Simulation summary

Crystal & Space group & Case & Theory & Result \\
\hline
Hf2Be2PbTe2 & Cmmm & - & a learned potential, on slabs that it relaxed and DFT didn't & ⟨γ⟩_Wulff (MLIP-relaxed slabs, not DFT-relaxed) 0.64 J m-2; percentage area of the dominant form in the equilibrium habit, from slabs optimised with a machine-learned interatomic potential and not DFT 54 %; flatness of the Wulff polyhedron based on surface slabs relaxed only with a machine-learned force field 2.96; elongation of the Wulff polyhedron based on surface slabs relaxed by a machine-learned force field instead of DFT 1.04; Wulff shape sphericity (MLIP-relaxed slabs, no DFT relaxation) 0.76 \\
TiVCoHg & P4/nmm & - & a learned potential, on slabs that it relaxed and DFT didn't & ⟨γ⟩_Wulff (MLIP-relaxed slabs, not DFT-relaxed) 1.63 J m-2; percentage area of the dominant form in the equilibrium habit, from slabs optimised with a machine-learned interatomic potential and not DFT 41 %; flatness of the Wulff polyhedron based on surface slabs relaxed only with a machine-learned force field 1.66; elongation of the Wulff polyhedron based on surface slabs relaxed by a machine-learned force field instead of DFT 1; Wulff shape sphericity (MLIP-relaxed slabs, no DFT relaxation) 0.89 \\
schafarzikite-type zinc antimonite & - & - & a learned potential, on slabs that it relaxed and DFT didn't & ⟨γ⟩_Wulff (MLIP-relaxed slabs, not DFT-relaxed) 0.49 J m-2; percentage area of the dominant form in the equilibrium habit, from slabs optimised with a machine-learned interatomic potential and not DFT 54 %; flatness of the Wulff polyhedron based on surface slabs relaxed only with a machine-learned force field 1; elongation of the Wulff polyhedron based on surface slabs relaxed by a machine-learned force field instead of DFT 1.86; Wulff shape sphericity (MLIP-relaxed slabs, no DFT relaxation) 0.86 \\
cubic Zr$_2$CoSb$_2$ & F-43m, cubic & - & a learned potential, on slabs that it relaxed and DFT didn't & ⟨γ⟩_Wulff (MLIP-relaxed slabs, not DFT-relaxed) 1.60 J m-2; percentage area of the dominant form in the equilibrium habit, from slabs optimised with a machine-learned interatomic potential and not DFT 29 %; flatness of the Wulff polyhedron based on surface slabs relaxed only with a machine-learned force field 1; elongation of the Wulff polyhedron based on surface slabs relaxed by a machine-learned force field instead of DFT 1; Wulff shape sphericity (MLIP-relaxed slabs, no DFT relaxation) 0.97 \\
monoclinic mercury selenide & C2/c, monoclinic & - & a learned potential, on slabs that it relaxed and DFT didn't & ⟨γ⟩_Wulff (MLIP-relaxed slabs, not DFT-relaxed) 0.29 J m-2; percentage area of the dominant form in the equilibrium habit, from slabs optimised with a machine-learned interatomic potential and not DFT 37 %; flatness of the Wulff polyhedron based on surface slabs relaxed only with a machine-learned force field 1.15; elongation of the Wulff polyhedron based on surface slabs relaxed by a machine-learned force field instead of DFT 1.2; Wulff shape sphericity (MLIP-relaxed slabs, no DFT relaxation) 0.86 \\
tetragonal Rh$_2$InP$_2$ & I4/mmm, tetragonal & face: (0 0 1) & a learned potential, on slabs that it relaxed and DFT didn't & ⟨γ⟩_Wulff (MLIP-relaxed slabs, not DFT-relaxed) 0.72 J m-2; percentage area of the dominant form in the equilibrium habit, from slabs optimised with a machine-learned interatomic potential and not DFT 54 %; flatness of the Wulff polyhedron based on surface slabs relaxed only with a machine-learned force field 2.86; elongation of the Wulff polyhedron based on surface slabs relaxed by a machine-learned force field instead of DFT 1; Wulff shape sphericity (MLIP-relaxed slabs, no DFT relaxation) 0.77; area fraction of {001} facets in the Wulff shape (MLIP-relaxed slabs, no DFT relaxation) 54 % \\
hexagonal La$_3$NTe & P6$_3$/mmc, hexagonal & - & a learned potential, on slabs that it relaxed and DFT didn't & ⟨γ⟩_Wulff (MLIP-relaxed slabs, not DFT-relaxed) 0.71 J m-2; percentage area of the dominant form in the equilibrium habit, from slabs optimised with a machine-learned interatomic potential and not DFT 52 %; flatness of the Wulff polyhedron based on surface slabs relaxed only with a machine-learned force field 1; elongation of the Wulff polyhedron based on surface slabs relaxed by a machine-learned force field instead of DFT 1.55; Wulff shape sphericity (MLIP-relaxed slabs, no DFT relaxation) 0.93 \\
tetragonal Cu$_3$O$_4$ & P4/mnc, tetragonal & - & a learned potential, on slabs that it relaxed and DFT didn't & ⟨γ⟩_Wulff (MLIP-relaxed slabs, not DFT-relaxed) 0.94 J m-2; percentage area of the dominant form in the equilibrium habit, from slabs optimised with a machine-learned interatomic potential and not DFT 52 %; flatness of the Wulff polyhedron based on surface slabs relaxed only with a machine-learned force field 1; elongation of the Wulff polyhedron based on surface slabs relaxed by a machine-learned force field instead of DFT 1.25; Wulff shape sphericity (MLIP-relaxed slabs, no DFT relaxation) 0.91 \\
tetragonal Ca2NdAg2 & P4/mbm, no. 127 & face: (0 0 1) & a learned potential, on slabs that it relaxed and DFT didn't & ⟨γ⟩_Wulff (MLIP-relaxed slabs, not DFT-relaxed) 0.87 J m-2; percentage area of the dominant form in the equilibrium habit, from slabs optimised with a machine-learned interatomic potential and not DFT 22 %; flatness of the Wulff polyhedron based on surface slabs relaxed only with a machine-learned force field 1; elongation of the Wulff polyhedron based on surface slabs relaxed by a machine-learned force field instead of DFT 1.01; Wulff shape sphericity (MLIP-relaxed slabs, no DFT relaxation) 0.98; area fraction of {001} facets in the Wulff shape (MLIP-relaxed slabs, no DFT relaxation) 8 % \\
orthorhombic KMnO2 & Cmcm, no. 63 & - & a learned potential, on slabs that it relaxed and DFT didn't & ⟨γ⟩_Wulff (MLIP-relaxed slabs, not DFT-relaxed) 0.38 J m-2; percentage area of the dominant form in the equilibrium habit, from slabs optimised with a machine-learned interatomic potential and not DFT 70 %; flatness of the Wulff polyhedron based on surface slabs relaxed only with a machine-learned force field 2.36; elongation of the Wulff polyhedron based on surface slabs relaxed by a machine-learned force field instead of DFT 1.96; Wulff shape sphericity (MLIP-relaxed slabs, no DFT relaxation) 0.71 \\
monoclinic CsCuSnS$_3$ & C2/c, monoclinic & - & a learned potential, on slabs that it relaxed and DFT didn't & ⟨γ⟩_Wulff (MLIP-relaxed slabs, not DFT-relaxed) 0.31 J m-2; percentage area of the dominant form in the equilibrium habit, from slabs optimised with a machine-learned interatomic potential and not DFT 41 %; flatness of the Wulff polyhedron based on surface slabs relaxed only with a machine-learned force field 1.74; elongation of the Wulff polyhedron based on surface slabs relaxed by a machine-learned force field instead of DFT 1.01; Wulff shape sphericity (MLIP-relaxed slabs, no DFT relaxation) 0.85 \\
LiTiSi & P63/mmc & face: (0 0 1) & a learned potential, on slabs that it relaxed and DFT didn't & ⟨γ⟩_Wulff (MLIP-relaxed slabs, not DFT-relaxed) 1.47 J m-2; percentage area of the dominant form in the equilibrium habit, from slabs optimised with a machine-learned interatomic potential and not DFT 31 %; flatness of the Wulff polyhedron based on surface slabs relaxed only with a machine-learned force field 1.01; elongation of the Wulff polyhedron based on surface slabs relaxed by a machine-learned force field instead of DFT 1; Wulff shape sphericity (MLIP-relaxed slabs, no DFT relaxation) 0.95; area fraction of {001} facets in the Wulff shape (MLIP-relaxed slabs, no DFT relaxation) 13 % \\
tetragonal AgZn$_2$GaSe$_4$ & I-42m, tetragonal & face: (1 1 2) & a learned potential, on slabs that it relaxed and DFT didn't & ⟨γ⟩_Wulff (MLIP-relaxed slabs, not DFT-relaxed) 0.53 J m-2; percentage area of the dominant form in the equilibrium habit, from slabs optimised with a machine-learned interatomic potential and not DFT 56 %; flatness of the Wulff polyhedron based on surface slabs relaxed only with a machine-learned force field 1.01; elongation of the Wulff polyhedron based on surface slabs relaxed by a machine-learned force field instead of DFT 1; Wulff shape sphericity (MLIP-relaxed slabs, no DFT relaxation) 0.92; area fraction of {112} facets in the Wulff shape (MLIP-relaxed slabs, no DFT relaxation) 0.00 % \\
tetragonal SnSi$_2$P$_3$ & P4/m, tetragonal & - & a learned potential, on slabs that it relaxed and DFT didn't & ⟨γ⟩_Wulff (MLIP-relaxed slabs, not DFT-relaxed) 0.49 J m-2; percentage area of the dominant form in the equilibrium habit, from slabs optimised with a machine-learned interatomic potential and not DFT 72 %; flatness of the Wulff polyhedron based on surface slabs relaxed only with a machine-learned force field 1; elongation of the Wulff polyhedron based on surface slabs relaxed by a machine-learned force field instead of DFT 1.96; Wulff shape sphericity (MLIP-relaxed slabs, no DFT relaxation) 0.83 \\
monoclinic vanadium sesquioxide & P2/c, monoclinic & - & a learned potential, on slabs that it relaxed and DFT didn't & ⟨γ⟩_Wulff (MLIP-relaxed slabs, not DFT-relaxed) 1.26 J m-2; percentage area of the dominant form in the equilibrium habit, from slabs optimised with a machine-learned interatomic potential and not DFT 44 %; flatness of the Wulff polyhedron based on surface slabs relaxed only with a machine-learned force field 1.57; elongation of the Wulff polyhedron based on surface slabs relaxed by a machine-learned force field instead of DFT 1.07; Wulff shape sphericity (MLIP-relaxed slabs, no DFT relaxation) 0.85 \\
Fe$_2$AlB$_2$ MAB phase & - & - & a learned potential, on slabs that it relaxed and DFT didn't & ⟨γ⟩_Wulff (MLIP-relaxed slabs, not DFT-relaxed) 2.37 J m-2; percentage area of the dominant form in the equilibrium habit, from slabs optimised with a machine-learned interatomic potential and not DFT 43 %; flatness of the Wulff polyhedron based on surface slabs relaxed only with a machine-learned force field 1.05; elongation of the Wulff polyhedron based on surface slabs relaxed by a machine-learned force field instead of DFT 1.07; Wulff shape sphericity (MLIP-relaxed slabs, no DFT relaxation) 0.93 \\
Pd11S2 & P-4m2 & - & a learned potential, on slabs that it relaxed and DFT didn't & ⟨γ⟩_Wulff (MLIP-relaxed slabs, not DFT-relaxed) 1.27 J m-2; percentage area of the dominant form in the equilibrium habit, from slabs optimised with a machine-learned interatomic potential and not DFT 36 %; flatness of the Wulff polyhedron based on surface slabs relaxed only with a machine-learned force field 1.66; elongation of the Wulff polyhedron based on surface slabs relaxed by a machine-learned force field instead of DFT 1; Wulff shape sphericity (MLIP-relaxed slabs, no DFT relaxation) 0.91 \\
Hf4GaC3 & R-3m & - & a learned potential, on slabs that it relaxed and DFT didn't & ⟨γ⟩_Wulff (MLIP-relaxed slabs, not DFT-relaxed) 2.08 J m-2; percentage area of the dominant form in the equilibrium habit, from slabs optimised with a machine-learned interatomic potential and not DFT 79 %; flatness of the Wulff polyhedron based on surface slabs relaxed only with a machine-learned force field 1.05; elongation of the Wulff polyhedron based on surface slabs relaxed by a machine-learned force field instead of DFT 1; Wulff shape sphericity (MLIP-relaxed slabs, no DFT relaxation) 0.85 \\
orthorhombic KBa$_3$Hf$_2$NbO$_{10}$ & Amm2, orthorhombic & - & a learned potential, on slabs that it relaxed and DFT didn't & ⟨γ⟩_Wulff (MLIP-relaxed slabs, not DFT-relaxed) 0.76 J m-2; percentage area of the dominant form in the equilibrium habit, from slabs optimised with a machine-learned interatomic potential and not DFT 57 %; flatness of the Wulff polyhedron based on surface slabs relaxed only with a machine-learned force field 2.47; elongation of the Wulff polyhedron based on surface slabs relaxed by a machine-learned force field instead of DFT 1.13; Wulff shape sphericity (MLIP-relaxed slabs, no DFT relaxation) 0.75 \\
cubic ScZr$_3$N$_4$ & Pm-3m, cubic & - & a learned potential, on slabs that it relaxed and DFT didn't & ⟨γ⟩_Wulff (MLIP-relaxed slabs, not DFT-relaxed) 1.87 J m-2; percentage area of the dominant form in the equilibrium habit, from slabs optimised with a machine-learned interatomic potential and not DFT 100 %; flatness of the Wulff polyhedron based on surface slabs relaxed only with a machine-learned force field 1; elongation of the Wulff polyhedron based on surface slabs relaxed by a machine-learned force field instead of DFT 1; Wulff shape sphericity (MLIP-relaxed slabs, no DFT relaxation) 0.81 \\
Ni2SnO4 & Fd-3m & - & a learned potential, on slabs that it relaxed and DFT didn't & ⟨γ⟩_Wulff (MLIP-relaxed slabs, not DFT-relaxed) 1.69 J m-2; percentage area of the dominant form in the equilibrium habit, from slabs optimised with a machine-learned interatomic potential and not DFT 49 %; flatness of the Wulff polyhedron based on surface slabs relaxed only with a machine-learned force field 1; elongation of the Wulff polyhedron based on surface slabs relaxed by a machine-learned force field instead of DFT 1; Wulff shape sphericity (MLIP-relaxed slabs, no DFT relaxation) 0.95 \\
hexagonal Mg$_2$Cu$_3$Si & P6$_3$/mmc, hexagonal & face: (0 0 1) & a learned potential, on slabs that it relaxed and DFT didn't & ⟨γ⟩_Wulff (MLIP-relaxed slabs, not DFT-relaxed) 1.44 J m-2; percentage area of the dominant form in the equilibrium habit, from slabs optimised with a machine-learned interatomic potential and not DFT 42 %; flatness of the Wulff polyhedron based on surface slabs relaxed only with a machine-learned force field 1.01; elongation of the Wulff polyhedron based on surface slabs relaxed by a machine-learned force field instead of DFT 1; Wulff shape sphericity (MLIP-relaxed slabs, no DFT relaxation) 0.96; area fraction of {001} facets in the Wulff shape (MLIP-relaxed slabs, no DFT relaxation) 3 % \\
cubic NaGa$_3$Te$_5$ & P2$_1$3, cubic & - & a learned potential, on slabs that it relaxed and DFT didn't & ⟨γ⟩_Wulff (MLIP-relaxed slabs, not DFT-relaxed) 0.35 J m-2; percentage area of the dominant form in the equilibrium habit, from slabs optimised with a machine-learned interatomic potential and not DFT 45 %; flatness of the Wulff polyhedron based on surface slabs relaxed only with a machine-learned force field 1; elongation of the Wulff polyhedron based on surface slabs relaxed by a machine-learned force field instead of DFT 1; Wulff shape sphericity (MLIP-relaxed slabs, no DFT relaxation) 0.96 \\
Mg3Ir8Ge4 & Pm-3m & - & a learned potential, on slabs that it relaxed and DFT didn't & ⟨γ⟩_Wulff (MLIP-relaxed slabs, not DFT-relaxed) 1.98 J m-2; percentage area of the dominant form in the equilibrium habit, from slabs optimised with a machine-learned interatomic potential and not DFT 53 %; flatness of the Wulff polyhedron based on surface slabs relaxed only with a machine-learned force field 1; elongation of the Wulff polyhedron based on surface slabs relaxed by a machine-learned force field instead of DFT 1; Wulff shape sphericity (MLIP-relaxed slabs, no DFT relaxation) 0.96 \\
monoclinic Na$_3$Ni$_2$SbO$_6$ & C2/m, monoclinic & - & a learned potential, on slabs that it relaxed and DFT didn't & ⟨γ⟩_Wulff (MLIP-relaxed slabs, not DFT-relaxed) 1.08 J m-2; percentage area of the dominant form in the equilibrium habit, from slabs optimised with a machine-learned interatomic potential and not DFT 47 %; flatness of the Wulff polyhedron based on surface slabs relaxed only with a machine-learned force field 1.03; elongation of the Wulff polyhedron based on surface slabs relaxed by a machine-learned force field instead of DFT 1.03; Wulff shape sphericity (MLIP-relaxed slabs, no DFT relaxation) 0.89 \\
tetragonal K$_2$NaNbF$_6$ & I4/m, tetragonal & - & a learned potential, on slabs that it relaxed and DFT didn't & ⟨γ⟩_Wulff (MLIP-relaxed slabs, not DFT-relaxed) 0.48 J m-2; percentage area of the dominant form in the equilibrium habit, from slabs optimised with a machine-learned interatomic potential and not DFT 30 %; flatness of the Wulff polyhedron based on surface slabs relaxed only with a machine-learned force field 1; elongation of the Wulff polyhedron based on surface slabs relaxed by a machine-learned force field instead of DFT 1.12; Wulff shape sphericity (MLIP-relaxed slabs, no DFT relaxation) 0.96 \\
hexagonal Fe$_4$GaTe & P-62m, hexagonal & - & a learned potential, on slabs that it relaxed and DFT didn't & ⟨γ⟩_Wulff (MLIP-relaxed slabs, not DFT-relaxed) 1.10 J m-2; percentage area of the dominant form in the equilibrium habit, from slabs optimised with a machine-learned interatomic potential and not DFT 61 %; flatness of the Wulff polyhedron based on surface slabs relaxed only with a machine-learned force field 1; elongation of the Wulff polyhedron based on surface slabs relaxed by a machine-learned force field instead of DFT 1.56; Wulff shape sphericity (MLIP-relaxed slabs, no DFT relaxation) 0.91 \\
monoclinic Mn$_5$Ge$_4$O$_{18}$ & C2/m, monoclinic & - & a learned potential, on slabs that it relaxed and DFT didn't & ⟨γ⟩_Wulff (MLIP-relaxed slabs, not DFT-relaxed) 0.85 J m-2; percentage area of the dominant form in the equilibrium habit, from slabs optimised with a machine-learned interatomic potential and not DFT 37 %; flatness of the Wulff polyhedron based on surface slabs relaxed only with a machine-learned force field 1.04; elongation of the Wulff polyhedron based on surface slabs relaxed by a machine-learned force field instead of DFT 1.91; Wulff shape sphericity (MLIP-relaxed slabs, no DFT relaxation) 0.82 \\
GaZrTaO6 & P321 & - & a learned potential, on slabs that it relaxed and DFT didn't & ⟨γ⟩_Wulff (MLIP-relaxed slabs, not DFT-relaxed) 1.58 J m-2; percentage area of the dominant form in the equilibrium habit, from slabs optimised with a machine-learned interatomic potential and not DFT 23 %; flatness of the Wulff polyhedron based on surface slabs relaxed only with a machine-learned force field 1; elongation of the Wulff polyhedron based on surface slabs relaxed by a machine-learned force field instead of DFT 1.08; Wulff shape sphericity (MLIP-relaxed slabs, no DFT relaxation) 0.97 \\
tetragonal barium triselenide & P-42$_1$m, tetragonal & - & a learned potential, on slabs that it relaxed and DFT didn't & ⟨γ⟩_Wulff (MLIP-relaxed slabs, not DFT-relaxed) 0.52 J m-2; percentage area of the dominant form in the equilibrium habit, from slabs optimised with a machine-learned interatomic potential and not DFT 28 %; flatness of the Wulff polyhedron based on surface slabs relaxed only with a machine-learned force field 1.22; elongation of the Wulff polyhedron based on surface slabs relaxed by a machine-learned force field instead of DFT 1; Wulff shape sphericity (MLIP-relaxed slabs, no DFT relaxation) 0.95 \\
orthorhombic strontium nickelate & Pnma, orthorhombic & - & a learned potential, on slabs that it relaxed and DFT didn't & ⟨γ⟩_Wulff (MLIP-relaxed slabs, not DFT-relaxed) 1.08 J m-2; percentage area of the dominant form in the equilibrium habit, from slabs optimised with a machine-learned interatomic potential and not DFT 46 %; flatness of the Wulff polyhedron based on surface slabs relaxed only with a machine-learned force field 1.07; elongation of the Wulff polyhedron based on surface slabs relaxed by a machine-learned force field instead of DFT 2.12; Wulff shape sphericity (MLIP-relaxed slabs, no DFT relaxation) 0.86 \\
PdPt5 & P-3m1 & - & a learned potential, on slabs that it relaxed and DFT didn't & ⟨γ⟩_Wulff (MLIP-relaxed slabs, not DFT-relaxed) 2.20 J m-2; percentage area of the dominant form in the equilibrium habit, from slabs optimised with a machine-learned interatomic potential and not DFT 46 %; flatness of the Wulff polyhedron based on surface slabs relaxed only with a machine-learned force field 1.04; elongation of the Wulff polyhedron based on surface slabs relaxed by a machine-learned force field instead of DFT 1; Wulff shape sphericity (MLIP-relaxed slabs, no DFT relaxation) 0.92 \\